{"formula": "Sr2(Cl2)(SeO4)2", "sg": "C2/m", "xc": "r²SCAN shifted to the HSE06 gap", "lowest photon energy with direct absorption coefficient α_dir ≥ 1 μm⁻¹ [eV]": 4.42, "computed absorption onset energy minus bandgap [eV]": 0.32, "lowest photon energy with direct absorption coefficient α_dir ≥ 10 μm⁻¹ [eV]": 7.56, "optical absorption coefficient for vertical transitions at a wavelength of 589 nm [per μm]": 0.00, "photovoltaic efficiency limit of a 0.5 μm film from direct optical transitions [%]": 0.0}
{"formula": "As2CaF13H", "sg": "P21/c, no. 14", "xc": "r²SCAN shifted to the HSE06 gap", "lowest photon energy with direct absorption coefficient α_dir ≥ 1 μm⁻¹ [eV]": 8.48, "computed absorption onset energy minus bandgap [eV]": 0.43, "lowest photon energy with direct absorption coefficient α_dir ≥ 10 μm⁻¹ [eV]": 8.96, "optical absorption coefficient for vertical transitions at a wavelength of 589 nm [per μm]": 0.00, "photovoltaic efficiency limit of a 0.5 μm film from direct optical transitions [%]": 0.0}
{"formula": "C10H11F4N3O6", "sg": "C2", "xc": "r²SCAN+rVV10 shifted to the HSE06 gap", "lowest photon energy with direct absorption coefficient α_dir ≥ 1 μm⁻¹ [eV]": 5.85, "computed absorption onset energy minus bandgap [eV]": 0.12, "lowest photon energy with direct absorption coefficient α_dir ≥ 10 μm⁻¹ [eV]": 6.12, "optical absorption coefficient for vertical transitions at a wavelength of 589 nm [per μm]": 0.00, "photovoltaic efficiency limit of a 0.5 μm film from direct optical transitions [%]": 0.0}
{"formula": "Cl4NaRbTl2", "sg": "P2/m, no. 10", "xc": "r²SCAN+rVV10 shifted to the HSE06 gap", "lowest photon energy with direct absorption coefficient α_dir ≥ 1 μm⁻¹ [eV]": 4.25, "computed absorption onset energy minus bandgap [eV]": 0.29, "lowest photon energy with direct absorption coefficient α_dir ≥ 10 μm⁻¹ [eV]": 4.95, "optical absorption coefficient for vertical transitions at a wavelength of 589 nm [per μm]": 0.00, "photovoltaic efficiency limit of a 0.5 μm film from direct optical transitions [%]": 0.0}
{"formula": "Bi3Cl2KO4", "sg": "Cmcm, no. 63", "xc": "r²SCAN shifted to the HSE06 gap", "lowest photon energy with direct absorption coefficient α_dir ≥ 1 μm⁻¹ [eV]": 3.78, "computed absorption onset energy minus bandgap [eV]": 0.14, "lowest photon energy with direct absorption coefficient α_dir ≥ 10 μm⁻¹ [eV]": 4.72, "optical absorption coefficient for vertical transitions at a wavelength of 589 nm [per μm]": 0.00, "photovoltaic efficiency limit of a 0.5 μm film from direct optical transitions [%]": 0.4}
{"formula": "AgBaCoF6", "sg": "P1, no. 1", "xc": "r²SCAN+U shifted to the HSE06 gap", "lowest photon energy with direct absorption coefficient α_dir ≥ 1 μm⁻¹ [eV]": 3.38, "computed absorption onset energy minus bandgap [eV]": 0.03, "lowest photon energy with direct absorption coefficient α_dir ≥ 10 μm⁻¹ [eV]": 5.29, "optical absorption coefficient for vertical transitions at a wavelength of 589 nm [per μm]": 0.00, "photovoltaic efficiency limit of a 0.5 μm film from direct optical transitions [%]": 1.8}
{"formula": "C8H6BrNS2", "sg": "P21, no. 4", "xc": "r²SCAN+rVV10 shifted to the HSE06 gap", "lowest photon energy with direct absorption coefficient α_dir ≥ 1 μm⁻¹ [eV]": 4.02, "computed absorption onset energy minus bandgap [eV]": 0.27, "lowest photon energy with direct absorption coefficient α_dir ≥ 10 μm⁻¹ [eV]": 4.02, "optical absorption coefficient for vertical transitions at a wavelength of 589 nm [per μm]": 0.00, "photovoltaic efficiency limit of a 0.5 μm film from direct optical transitions [%]": 0.0}
{"formula": "HfMgO6Y2", "sg": "P21/c, no. 14", "xc": "r²SCAN shifted to the HSE06 gap", "lowest photon energy with direct absorption coefficient α_dir ≥ 1 μm⁻¹ [eV]": 6.74, "computed absorption onset energy minus bandgap [eV]": 0.32, "lowest photon energy with direct absorption coefficient α_dir ≥ 10 μm⁻¹ [eV]": 7.04, "optical absorption coefficient for vertical transitions at a wavelength of 589 nm [per μm]": 0.00, "photovoltaic efficiency limit of a 0.5 μm film from direct optical transitions [%]": 0.0}
{"formula": "CdSnGeO5", "sg": "C2/c", "xc": "r²SCAN shifted to the HSE06 gap", "lowest photon energy with direct absorption coefficient α_dir ≥ 1 μm⁻¹ [eV]": 3.83, "computed absorption onset energy minus bandgap [eV]": 0.36, "lowest photon energy with direct absorption coefficient α_dir ≥ 10 μm⁻¹ [eV]": 4.93, "optical absorption coefficient for vertical transitions at a wavelength of 589 nm [per μm]": 0.00, "photovoltaic efficiency limit of a 0.5 μm film from direct optical transitions [%]": 0.3}
{"formula": "Cs2TcCl4F2", "sg": "C2/m", "xc": "r²SCAN+rVV10 shifted to the HSE06 gap", "lowest photon energy with direct absorption coefficient α_dir ≥ 1 μm⁻¹ [eV]": 3.41, "computed absorption onset energy minus bandgap [eV]": 0.09, "lowest photon energy with direct absorption coefficient α_dir ≥ 10 μm⁻¹ [eV]": 3.71, "optical absorption coefficient for vertical transitions at a wavelength of 589 nm [per μm]": 0.00, "photovoltaic efficiency limit of a 0.5 μm film from direct optical transitions [%]": 0.9}
{"formula": "AgCs2I6Nd", "sg": "P-3m1, no. 164", "xc": "r²SCAN+rVV10 shifted to the HSE06 gap", "remark": "4f levels left out", "lowest photon energy with direct absorption coefficient α_dir ≥ 1 μm⁻¹ [eV]": 3.32, "computed absorption onset energy minus bandgap [eV]": 0.06, "lowest photon energy with direct absorption coefficient α_dir ≥ 10 μm⁻¹ [eV]": 3.57, "optical absorption coefficient for vertical transitions at a wavelength of 589 nm [per μm]": 0.00, "photovoltaic efficiency limit of a 0.5 μm film from direct optical transitions [%]": 2.1}
{"formula": "matlockite (lead chloride fluoride)", "xc": "r²SCAN shifted to the HSE06 gap", "lowest photon energy with direct absorption coefficient α_dir ≥ 1 μm⁻¹ [eV]": 5.34, "computed absorption onset energy minus bandgap [eV]": 0.81, "lowest photon energy with direct absorption coefficient α_dir ≥ 10 μm⁻¹ [eV]": 5.42, "optical absorption coefficient for vertical transitions at a wavelength of 589 nm [per μm]": 0.00, "photovoltaic efficiency limit of a 0.5 μm film from direct optical transitions [%]": 0.0}